DFT results

Task: estimate the r2SCAN+rVV10 result for a suspended 5-cation-layer-thick membrane cut parallel to the (011) plane of polar orthorhombic HfO₂ (Pmn2_1) (ε_∥ = +1.5% (biaxial), both faces clean, (hkl) in the 3.4 × 5.1 × 3.8 Å setting) (remark: not checked against measurements).
Answer: polar displacement at the film center normalized to the bulk value (along the bulk polar direction) 14 %, magnitude of the in-plane relative cation–anion displacement in the middle of the slab 0.008 Å and surface-normal component of the polar displacement at mid-thickness (cations vs. anions, toward the positive face) 0.041 Å

Task: estimate the rev-vdW-DF2 result for solid Cu2(C14H25N2O)2 (C14H25N2O has SMILES COC(=NC1CCCCC1)[N-]C1CCCCC1) (crystalline molecular solid, P21/c symmetry, primitive-cell Z = 2).
Answer: average Cu–N bond length 1.877 Å, mean bridged Cu-Cu distance 2.454 Å, smallest intermolecular H–H separation 2.08 Å, shortest non-bonded C...H distance between molecules 2.78 Å, shortest non-bonded O...H distance between molecules 2.56 Å and shortest non-bonded Cu...C distance between molecules 3.86 Å